Simulation summary

r²SCAN predicts that the defect pair formed by two off-centre O-on-Ni substitutionals in NiSi (Pnma) (MnP type structure, 96-site supercell) (remark: the two sharing one site, which wasn't tried, may be lower) has a O-O distance (in the most stable configuration found) of 2.50 Å.